Calculated properties

| Crystal | Space group | System | Theory | p-type Seebeck coefficient S (CRTA, p = 10²⁰ cm⁻³, T = 300 K) [uV/K] | Hole conductivity effective mass m*c (p = 10²⁰ cm⁻³, T = 300 K) [m_e] | Fermi surface complexity factor at 300 K for a hole concentration of 10²⁰ cm⁻³ | p-type power factor maximised over carrier concentration at 300 K for a 10 fs scattering time [μW/(cm K²)] | Doping-optimized p-type power factor along the most favorable axis at 300 K for a 10 fs scattering time [μW/(cm K²)] | Ratio of the maximum p-type power factor along the best axis to the worst-axis power factor at the same carrier concentration and 300 K |
|---|---|---|---|---|---|---|---|---|---|
| BiLa₂O₂ | Cmce | temperature: 300, bands: hse06, doping: 20 | Boltzmann transport at a constant relaxation time (r²SCAN's bands fitted to HSE06's, with spin-orbit coupling) | 169 | 0.21 | 21.1 | 39.2 | 66.5 | 246.8 |
| Bi₂SnCa | I4̄2d | temperature: 300, bands: hse06, doping: 20 | Boltzmann transport at a constant relaxation time (r²SCAN's bands fitted to HSE06's, with spin-orbit coupling) | 62 | 0.34 | 1.5 | 3.8 | 6.0 | 2.2 |
| MoZrTeSeS₂ | P3̄m1 | temperature: 300, bands: hse06, doping: 20 | Boltzmann transport at a constant relaxation time (r²SCAN's bands fitted to HSE06's, with spin-orbit coupling) | 111 | 1.31 | 0.5 | 2.6 | 3.8 | 20.5 |